Simulation summary

- freestanding HfO2 membrane with (001) faces and 6 cation layers, derived from the antipolar orthorhombic Pbca polymorph, indexed using lattice constants 10.0 × 5.2 × 5.0 Å, uncoated, 1 V_O and 2 Hf-site Gd per lateral cell of 52 Å², dopants confined to the second cation plane from the top: r²SCAN+rVV10 (remark: not checked against measurements; includes a move of the O vacancy to the surface) average bond-vector distortion on doping, cation layer 1 counted from the dopant side 0.66 Å, average bond-vector distortion on doping, cation layer 2 counted from the dopant side 0.55 Å, average bond-vector distortion on doping, cation layer 3 counted from the dopant side 0.22 Å, average bond-vector distortion on doping, cation layer 4 counted from the dopant side 0.04 Å, average bond-vector distortion on doping, cation layer 5 counted from the dopant side 0.03 Å, average bond-vector distortion on doping, cation layer 6 counted from the dopant side 0.02 Å
- free-standing (001) slab of polar orthorhombic (Pca21) Hf0.5Zr0.5O2 with 6 cation layers, polar axis c, Hf and Zr in alternate planes, 1×2 cell, with 2 × (OH⁻ added on the positive face and H⁺ added on the negative face), doped with 2 N for O and 1 O vacancy per 53 Å² cell, dopants in the outermost cation layer at the polarization's negative face: r²SCAN+rVV10 (remark: not checked against measurements; includes a lasting rearrangement of the host) dopant-induced mean bond-vector change of cation layer 1 (layers counted from the polarization's positive face) 0.00 Å, dopant-induced mean bond-vector change of cation layer 2 (layers counted from the polarization's positive face) 0.01 Å, dopant-induced mean bond-vector change of cation layer 3 (layers counted from the polarization's positive face) 0.02 Å, dopant-induced mean bond-vector change of cation layer 4 (layers counted from the polarization's positive face) 0.06 Å, dopant-induced mean bond-vector change of cation layer 5 (layers counted from the polarization's positive face) 0.25 Å, dopant-induced mean bond-vector change of cation layer 6 (layers counted from the polarization's positive face) 0.69 Å
- a free-standing (-111) film of 6 cation layers cut from monoclinic (P21/c) Hf0.5Zr0.5O2, Hf and Zr in alternate planes, bare, doped with 1 La for Hf and 1 F for O per 44 Å² cell, dopants in the middle layers: r²SCAN+rVV10 (remark: not checked against measurements) layer-resolved mean bond-vector change on doping, cation layer 1 from either surface, face-averaged 0.01 Å, layer-resolved mean bond-vector change on doping, cation layer 2 from either surface, face-averaged 0.06 Å, layer-resolved mean bond-vector change on doping, cation layer 3 from either surface, face-averaged 0.17 Å
- free-standing (100) slab of polar orthorhombic (Pca21) ZrO2 with 6 cation layers, polar axis along c, 1×2 supercell, clean surfaces, 1 Mg substituting for Zr in the second cation layer, 1 O vacancy, both per 51 Å² supercell: r²SCAN+rVV10 (remark: not checked against measurements) average bond-vector distortion on doping, cation layer 1 counted from the dopant side 0.61 Å, average bond-vector distortion on doping, cation layer 2 counted from the dopant side 0.60 Å, average bond-vector distortion on doping, cation layer 3 counted from the dopant side 0.18 Å, average bond-vector distortion on doping, cation layer 4 counted from the dopant side 0.07 Å, average bond-vector distortion on doping, cation layer 5 counted from the dopant side 0.05 Å, average bond-vector distortion on doping, cation layer 6 counted from the dopant side 0.03 Å
- free-standing (001) slab of polar orthorhombic (Pca21) HfO2 with 6 cation layers, polarization along c, 1×2 cell, OH⁻-capped positive face and H⁺-capped negative face with 2 of each per cell, 1 Ta replacing Hf and 1 N replacing O per 52 Å² cell, dopants at the film center: r²SCAN+rVV10 (remark: not checked against measurements) dopant-induced mean bond-vector change of cation layer 1 (layers counted from the polarization's positive face) 0.00 Å, dopant-induced mean bond-vector change of cation layer 2 (layers counted from the polarization's positive face) 0.01 Å, dopant-induced mean bond-vector change of cation layer 3 (layers counted from the polarization's positive face) 0.03 Å, dopant-induced mean bond-vector change of cation layer 4 (layers counted from the polarization's positive face) 0.08 Å, dopant-induced mean bond-vector change of cation layer 5 (layers counted from the polarization's positive face) 0.05 Å, dopant-induced mean bond-vector change of cation layer 6 (layers counted from the polarization's positive face) 0.03 Å
- M-phase (P21/c) HfO2 (-111) film with 6 layers of metal ions and vacuum on both sides, bare, 1 Ce_Hf per 44 Å² cell, dopants in the middle layers: r²SCAN+rVV10 (remark: not checked against measurements) layer-resolved mean bond-vector change on doping, cation layer 1 from either surface, face-averaged 0.01 Å, layer-resolved mean bond-vector change on doping, cation layer 2 from either surface, face-averaged 0.02 Å, layer-resolved mean bond-vector change on doping, cation layer 3 from either surface, face-averaged 0.07 Å
- free-standing (001) slab of polar orthorhombic (Pca21) ZrO2 with 6 cation layers, polar axis: c, cell: 1×2 (53 Å²), adsorbates per cell: 2 OH⁻ on the positive face and 2 H⁺ on the negative, doping per cell: 1 Sn_Zr, dopant position: outermost cation layer of the negative face: r²SCAN+rVV10 (remark: not checked against measurements) dopant-induced mean bond-vector change of cation layer 1 (layers counted from the polarization's positive face) 0.00 Å, dopant-induced mean bond-vector change of cation layer 2 (layers counted from the polarization's positive face) 0.00 Å, dopant-induced mean bond-vector change of cation layer 3 (layers counted from the polarization's positive face) 0.00 Å, dopant-induced mean bond-vector change of cation layer 4 (layers counted from the polarization's positive face) 0.01 Å, dopant-induced mean bond-vector change of cation layer 5 (layers counted from the polarization's positive face) 0.03 Å, dopant-induced mean bond-vector change of cation layer 6 (layers counted from the polarization's positive face) 0.06 Å
- free-standing (100) slab of polar orthorhombic (Pca21) HfO2 with 6 cation layers, polar axis c, 1×2 cell, bare, doped with 1 Al for Hf and 1 F for O per 51 Å² cell, dopants in the middle layers: r²SCAN+rVV10 (remark: not checked against measurements; the doped film is only metastable) layer-resolved mean bond-vector change on doping, cation layer 1 from either surface, face-averaged 0.22 Å, layer-resolved mean bond-vector change on doping, cation layer 2 from either surface, face-averaged 0.24 Å, layer-resolved mean bond-vector change on doping, cation layer 3 from either surface, face-averaged 0.36 Å
- M-phase (P21/c) ZrO2 (001) film with 6 layers of metal ions and vacuum on both sides, (2×1) surface supercell, unpassivated, 1 Ta_Zr + 1 N_O per 54 Å², dopants in the subsurface (second) cation layer: r²SCAN+rVV10 (remark: not checked against measurements) average bond-vector distortion on doping, cation layer 1 counted from the dopant side 0.22 Å, average bond-vector distortion on doping, cation layer 2 counted from the dopant side 0.25 Å, average bond-vector distortion on doping, cation layer 3 counted from the dopant side 0.09 Å, average bond-vector distortion on doping, cation layer 4 counted from the dopant side 0.03 Å, average bond-vector distortion on doping, cation layer 5 counted from the dopant side 0.02 Å, average bond-vector distortion on doping, cation layer 6 counted from the dopant side 0.01 Å
- free-standing (001) slab of polar orthorhombic (Pca21) HfO2 with 6 cation layers, polar direction c, 1×2 lateral cell, positive face capped with 2 OH⁻ and negative face with 2 H⁺, 2 Nd atoms on the Hf sublattice and 1 vacant O site per 52 Å² cell, dopants confined to the outermost cation layer of the negative-polarity face: r²SCAN+rVV10 (remark: not checked against measurements) dopant-induced mean bond-vector change of cation layer 1 (layers counted from the polarization's positive face) 0.01 Å, dopant-induced mean bond-vector change of cation layer 2 (layers counted from the polarization's positive face) 0.02 Å, dopant-induced mean bond-vector change of cation layer 3 (layers counted from the polarization's positive face) 0.04 Å, dopant-induced mean bond-vector change of cation layer 4 (layers counted from the polarization's positive face) 0.17 Å, dopant-induced mean bond-vector change of cation layer 5 (layers counted from the polarization's positive face) 0.45 Å, dopant-induced mean bond-vector change of cation layer 6 (layers counted from the polarization's positive face) 0.97 Å
- substrate-free ultrathin film of anatase-type TiO2 (parent space group I41/amd, (101) orientation, 6 cation layers), 2×1 cell, bare, 1 Be_Ti + 1 V_O per 39 Å² cell, dopants in the second cation layer: r²SCAN+rVV10 (remark: not checked against measurements) average bond-vector distortion on doping, cation layer 1 counted from the dopant side 0.20 Å, average bond-vector distortion on doping, cation layer 2 counted from the dopant side 0.58 Å, average bond-vector distortion on doping, cation layer 3 counted from the dopant side 0.07 Å, average bond-vector distortion on doping, cation layer 4 counted from the dopant side 0.02 Å, average bond-vector distortion on doping, cation layer 5 counted from the dopant side 0.01 Å, average bond-vector distortion on doping, cation layer 6 counted from the dopant side 0.00 Å
- free-standing (010) slab of polar orthorhombic (Pca21) Hf0.5Zr0.5O2 with 6 cation layers, polarization on c, alternating Hf and Zr layers, (2×1) cell, bare surfaces, 1 Sr-for-Hf substitution and 1 O vacancy per 53 Å² cell, dopants in the middle layers: r²SCAN+rVV10 (remark: not checked against measurements; includes a lasting rearrangement of the host) layer-resolved mean bond-vector change on doping, cation layer 1 from either surface, face-averaged 0.15 Å, layer-resolved mean bond-vector change on doping, cation layer 2 from either surface, face-averaged 0.28 Å, layer-resolved mean bond-vector change on doping, cation layer 3 from either surface, face-averaged 0.21 Å
- freestanding HfO2 membrane with (001) faces and 6 cation layers, derived from the antipolar orthorhombic Pbca polymorph, indexed on a 10.0 × 5.2 × 5.0 Å cell, bare, doped with 2 N for O and 1 O vacancy per 52 Å² cell, dopants in the middle layers: r²SCAN+rVV10 (remark: not checked against measurements) layer-resolved mean bond-vector change on doping, cation layer 1 from either surface, face-averaged 0.23 Å, layer-resolved mean bond-vector change on doping, cation layer 2 from either surface, face-averaged 0.19 Å, layer-resolved mean bond-vector change on doping, cation layer 3 from either surface, face-averaged 0.23 Å
- M-phase (P21/c) HfO2 (001) film with 6 layers of metal ions and vacuum on both sides, p(2×1), clean surfaces, 1 Ti on Hf sites per 53 Å², dopants in the central layers: r²SCAN+rVV10 (remark: not checked against measurements) layer-resolved mean bond-vector change on doping, cation layer 1 from either surface, face-averaged 0.01 Å, layer-resolved mean bond-vector change on doping, cation layer 2 from either surface, face-averaged 0.03 Å, layer-resolved mean bond-vector change on doping, cation layer 3 from either surface, face-averaged 0.07 Å
- unsupported MgO(100) film (NaCl structure, Fm-3m, 7 cation layers), p(3×3), clean surfaces, 1 Ca on Mg sites per 79 Å², dopants in the central layers: r²SCAN+rVV10 (remark: not checked against measurements) layer-resolved mean bond-vector change on doping, cation layer 1 from either surface, face-averaged 0.00 Å, layer-resolved mean bond-vector change on doping, cation layer 2 from either surface, face-averaged 0.01 Å, layer-resolved mean bond-vector change on doping, cation layer 3 from either surface, face-averaged 0.03 Å, layer-resolved mean bond-vector change on doping, cation layer 4 from either surface, face-averaged 0.05 Å
- a free-standing (101) film of 6 cation layers cut from tetragonal (P42/nmc) ZrO2, indexed on a 3.6 × 3.6 × 5.2 Å cell, bare, doped with 1 Sr for Zr and 1 O vacancy per 45 Å² cell, dopants in the outermost cation layer: r²SCAN+rVV10 (remark: not checked against measurements) average bond-vector distortion on doping, cation layer 1 counted from the dopant side 0.52 Å, average bond-vector distortion on doping, cation layer 2 counted from the dopant side 0.23 Å, average bond-vector distortion on doping, cation layer 3 counted from the dopant side 0.06 Å, average bond-vector distortion on doping, cation layer 4 counted from the dopant side 0.01 Å, average bond-vector distortion on doping, cation layer 5 counted from the dopant side 0.02 Å, average bond-vector distortion on doping, cation layer 6 counted from the dopant side 0.04 Å
- substrate-free ultrathin film of anatase-type TiO2 (parent space group I41/amd, (101) orientation, 6 cation layers), 2×1 cell, bare, 2 In_Ti + 1 V_O per 39 Å² cell, dopants in the second cation layer: r²SCAN+rVV10 (remark: not checked against measurements) average bond-vector distortion on doping, cation layer 1 counted from the dopant side 0.35 Å, average bond-vector distortion on doping, cation layer 2 counted from the dopant side 0.47 Å, average bond-vector distortion on doping, cation layer 3 counted from the dopant side 0.11 Å, average bond-vector distortion on doping, cation layer 4 counted from the dopant side 0.05 Å, average bond-vector distortion on doping, cation layer 5 counted from the dopant side 0.02 Å, average bond-vector distortion on doping, cation layer 6 counted from the dopant side 0.01 Å
- free-standing (001) slab of polar orthorhombic (Pca21) Hf0.5Zr0.5O2 with 6 cation layers, polar axis c, Hf and Zr in alternating planes, 1×2 cell, with 2 OH⁻ on the positive face and 2 H⁺ on the negative face, doped with 2 Y for Hf and 1 O vacancy per 53 Å² cell, dopants in the outermost cation layer at the negative face: r²SCAN+rVV10 (remark: not checked against measurements) dopant-induced mean bond-vector change of cation layer 1 (layers counted from the polarization's positive face) 0.00 Å, dopant-induced mean bond-vector change of cation layer 2 (layers counted from the polarization's positive face) 0.01 Å, dopant-induced mean bond-vector change of cation layer 3 (layers counted from the polarization's positive face) 0.02 Å, dopant-induced mean bond-vector change of cation layer 4 (layers counted from the polarization's positive face) 0.07 Å, dopant-induced mean bond-vector change of cation layer 5 (layers counted from the polarization's positive face) 0.32 Å, dopant-induced mean bond-vector change of cation layer 6 (layers counted from the polarization's positive face) 0.47 Å
- free-standing (001) slab of polar orthorhombic (Pca21) ZrO2 with 6 cation layers, polar axis c, 1×2 cell, with 2 × (OH⁻ added on the positive face and H⁺ added on the negative face), doped with 1 La for Zr and 1 interstitial H per 53 Å² cell, dopants in the middle layers: r²SCAN+rVV10 (remark: not checked against measurements) dopant-induced mean bond-vector change of cation layer 1 (layers counted from the polarization's positive face) 0.01 Å, dopant-induced mean bond-vector change of cation layer 2 (layers counted from the polarization's positive face) 0.02 Å, dopant-induced mean bond-vector change of cation layer 3 (layers counted from the polarization's positive face) 0.08 Å, dopant-induced mean bond-vector change of cation layer 4 (layers counted from the polarization's positive face) 0.29 Å, dopant-induced mean bond-vector change of cation layer 5 (layers counted from the polarization's positive face) 0.55 Å, dopant-induced mean bond-vector change of cation layer 6 (layers counted from the polarization's positive face) 0.60 Å
- a free-standing (100) film of 6 cation layers cut from polar orthorhombic (Pca21) HfO2, polar axis c, 1×2 cell, bare, doped with 1 Be for Hf and 1 O vacancy per 51 Å² cell, dopants in the middle layers: r²SCAN+rVV10 (remark: not checked against measurements; the doped film is only metastable) layer-resolved mean bond-vector change on doping, cation layer 1 from either surface, face-averaged 0.21 Å, layer-resolved mean bond-vector change on doping, cation layer 2 from either surface, face-averaged 0.28 Å, layer-resolved mean bond-vector change on doping, cation layer 3 from either surface, face-averaged 0.53 Å
- substrate-free Hf0.5Zr0.5O2 film 6 cation layers thick, cut parallel to the (101) plane of the tetragonal P42/nmc crystal, indexed on a 3.6 × 3.6 × 5.2 Å cell, Hf and Zr in alternate planes, bare, doped with 1 Ta for Hf and 1 N for O per 45 Å² cell, dopants in the outermost cation layer: r²SCAN+rVV10 (remark: not checked against measurements; the doped film is only metastable) average bond-vector distortion on doping, cation layer 1 counted from the dopant side 0.50 Å, average bond-vector distortion on doping, cation layer 2 counted from the dopant side 0.40 Å, average bond-vector distortion on doping, cation layer 3 counted from the dopant side 0.22 Å, average bond-vector distortion on doping, cation layer 4 counted from the dopant side 0.08 Å, average bond-vector distortion on doping, cation layer 5 counted from the dopant side 0.02 Å, average bond-vector distortion on doping, cation layer 6 counted from the dopant side 0.02 Å
- substrate-free ZrO2 film 6 cation layers thick, cut parallel to the (101) plane of the tetragonal P42/nmc crystal, orientation referred to a 3.6 × 3.6 × 5.2 Å cell, 1×2 in-plane repeat, clean slab, 2 Al replacing Zr and 1 O vacancy per 91 Å² lateral cell, dopants in the second cation plane: r²SCAN+rVV10 (remark: not checked against measurements; includes a move of the O vacancy to the surface) average bond-vector distortion on doping, cation layer 1 counted from the dopant side 0.44 Å, average bond-vector distortion on doping, cation layer 2 counted from the dopant side 0.30 Å, average bond-vector distortion on doping, cation layer 3 counted from the dopant side 0.14 Å, average bond-vector distortion on doping, cation layer 4 counted from the dopant side 0.04 Å, average bond-vector distortion on doping, cation layer 5 counted from the dopant side 0.03 Å, average bond-vector distortion on doping, cation layer 6 counted from the dopant side 0.03 Å
- substrate-free HfO2 film 6 cation layers thick, cut parallel to the (101) plane of the tetragonal P42/nmc crystal, 1 Si on Hf sites per 89 Å² surface cell, in the first cation layer, 1×2 supercell, bare, hkl referred to 3.6 × 3.6 × 5.2 Å: r²SCAN+rVV10 (remark: not checked against measurements; the doped film is only metastable) average bond-vector distortion on doping, cation layer 1 counted from the dopant side 0.36 Å, average bond-vector distortion on doping, cation layer 2 counted from the dopant side 0.24 Å, average bond-vector distortion on doping, cation layer 3 counted from the dopant side 0.19 Å, average bond-vector distortion on doping, cation layer 4 counted from the dopant side 0.16 Å, average bond-vector distortion on doping, cation layer 5 counted from the dopant side 0.15 Å, average bond-vector distortion on doping, cation layer 6 counted from the dopant side 0.15 Å
- substrate-free HfO2 film 6 cation layers thick, cut parallel to the (101) plane of the tetragonal P42/nmc crystal, 1 Ba on Hf sites and 1 O vacancy per 45 Å² cell, dopants in the innermost layers, clean surfaces, indices of the 3.6 × 3.6 × 5.2 Å bulk cell: r²SCAN+rVV10 (remark: not checked against measurements; includes the doped film's leaving its phase) layer-resolved mean bond-vector change on doping, cation layer 1 from either surface, face-averaged 0.51 Å, layer-resolved mean bond-vector change on doping, cation layer 2 from either surface, face-averaged 0.54 Å, layer-resolved mean bond-vector change on doping, cation layer 3 from either surface, face-averaged 0.55 Å